{"formula": "dissociative attachment of an electron to an isolated TiCl₄(thf) molecule to give TiCl₃(thf) and an atomic chlorine anion", "case": "thf: tetrahydrofuran", "xc": "r²SCAN-D4//ωB97X-D3(BJ)", "remark": "not checked against measurements", "thermodynamic threshold energy at 0 K [eV]": -0.07}
{"formula": "gaseous SiMe2Br2", "case": "name: dibromodimethylsilane", "xc": "binary-encounter-Bethe (BEB) theory on G0W0 levels//ωB97X-D3(BJ)", "remark": "this method missed its lab check", "peak electron-impact TICS [Å²]": 18.0}
{"formula": "HfZrO4", "sg": "Pc", "case": "F on O's site next to interstitial H, on the O site with 1 Hf + 2 Zr neighbours at a mean 2.11 Å, net spin 1 μB at charge +1 and 0 μB at charge 0, in a metastable form at charge +1", "xc": "HSE06 + one-dimensional multiphonon theory", "remark": "one charge is never the lowest (negative U); the host also self-traps holes; depends on where the coupling is taken; such values missed their lab check badly, and real capture can be far faster", "hole-capture cross section of the 0 charge state at room temperature, direct multiphonon process [cm²]": 4.6e-15, "hole-capture cross section of the 0 charge state at 150 K, direct multiphonon process [cm²]": 5.6e-15, "hole-capture cross section of the 0 charge state at 450 K, direct multiphonon process [cm²]": 4.3e-15, "direct multiphonon rate coefficient for hole capture at room temperature into the defect with initial charge q = 0 [cm³/s]": 3.4e-08, "local Arrhenius activation energy of the cross-section for capturing a hole at charge 0, near 300 K [eV]": 0.00}
{"formula": "the reaction Rh(acac)(CO)2* → Rh(acac)(CO)* + CO* on Rh(211) precovered with 11.2 B per nm²", "case": "1.78 nm² cell, acac: acetylacetonate", "xc": "r²SCAN+rVV10//rev-vdW-DF2", "remark": "the same calculation in rev-vdW-DF2 missed its lab check on clean surfaces' barriers; the surface itself rearranges; the slab's lower magnetic state isn't used", "activation energy (Ea) relative to the adsorbed reactant state [eV]": 0.17, "energy of the activated complex relative to the reactant in the gas phase [eV]": -3.69}
{"formula": "polar orthorhombic (Pca21) ZrO₂ with Pr on 12.5% of the cation sites and compensating vacancies on 3.12% of the O sites", "case": "stress-free, one Zr₂₈Pr₄O₆₂ SQS, monodomain, 1 = long axis, 3 = polarization direction with fluorite as the nonpolar reference", "xc": "r2SCAN", "remark": "not checked against measurements; the polar phase is strongly distorted", "piezoelectric coefficient d33 [pm/V]": 0.2, "piezoelectric coefficient d31 [pm/V]": -0.6, "piezoelectric coefficient d32 [pm/V]": -1.7, "piezoelectric coefficient d15 [pm/V]": 2.6, "piezoelectric coefficient d24 [pm/V]": 12.2, "d33,f (clamped film, along c) [pm/V]": -0.51}
{"formula": "aqueous complexation reaction [Ir(H₂O)₆]³⁺ + C₃H₃N₂⁻ = [Ir(C₃H₄N₂)(OH)(H₂O)₄]²⁺ + H₂O", "case": "ligand, in any protonation state: imidazole", "xc": "PBE0-D3(BJ)/SMD//B3LYP-D4 with 12 explicit outer waters", "remark": "the same calculation in ωB97M-V/SMD missed its lab check; the method's mean absolute error on like measurements is 3.3 log units", "base-10 logarithm of the binding constant K at 25 °C": 25.0}
{"formula": "Ti(OH)₃I + H₂O → Ti(OH)₄ + HI (gas-phase protonolysis)", "xc": "ωB97M-V//ωB97X-D3(BJ)", "remark": "this method missed its lab check on activation energies; the saddle lies below the separated products", "singlet TS enthalpy relative to isolated reactants (T = 298 K) [kJ/mol]": 10.1}
{"formula": "4H polytype of SiC (P6₃mc) in which thallium occupies 1.56% of the carbon sites (7.6×10²⁰ dopants per cm³)", "case": "uncharged dopants in a regular array, each on a hexagonal site next to 4 silicon atoms, r2SCAN lattice as before doping, 3m symmetry at the dopant, SOC ignored", "xc": "r2SCAN", "remark": "not checked against measurements; another form is close in energy, and other methods may prefer it; one dopant per cell can't show mixed charge states", "number of free charge carriers in the host bands per impurity atom": 0.00}
{"formula": "N/Mo(110) at a coverage of 4.8 atoms/nm²", "case": "recoil ejection of MoN from the surface, recoil of 10.92 eV along the outward normal given to the entire MoN group with the ligands it shares with neighbours, 10 Mo–Mo, 1 Mo–N and 2 N–Mo bonds to the surface, Mo 0.94 Å beneath the top atom, cell area 0.84 nm², 0 K, one trajectory, leaving fragment counted as the kicked atoms and ligands that stayed on, excluding any that detached", "xc": "r²SCAN molecular dynamics", "sphere-integrated spin magnetization of the escaping fragment at 13.41 fs [μB]": 0.00, "sphere-integrated spin magnetization of the escaping fragment at 26.62 fs [μB]": 1.48, "sphere-integrated spin magnetization of the escaping fragment at 43.37 fs [μB]": 2.85, "sphere-integrated spin magnetization of the escaping fragment at 59.32 fs [μB]": 3.84, "sphere-integrated spin magnetization of the escaping fragment at 78.97 fs [μB]": 3.75, "sphere-integrated spin magnetization of the escaping fragment at 104.23 fs [μB]": 3.91}
{"formula": "reaction SiH₂F* → SiHF* + H* on Si-terminated ZrSi₂(021) (axes c < a < b)", "xc": "RPBE//rev-vdW-DF2", "activation energy (Ea) relative to the adsorbed reactant state [eV]": 0.67}
{"formula": "silicon", "case": "Pt_Si-Se_Si pair, charge +1, spin 1/2, about C1 symmetry, nucleus: Pt with 3 Si at 2.32 to 2.34 Å and 1 Se at 2.52 Å, part of the defect and with the most spin", "xc": "PBEsol on HSE06 geometries", "remark": "sensitive to the k-mesh", "Voronoi spin population of the atom [electrons]": 0.118}
{"formula": "InAlP2", "sg": "P-4m2", "case": "interstitial Si", "xc": "DD-RSH-CAM", "remark": "a lower state may be missing; the guest may have taken a host atom's site; a charge may not be stable; this method missed its lab check", "maximum stable charge state, q_max [e]": 4}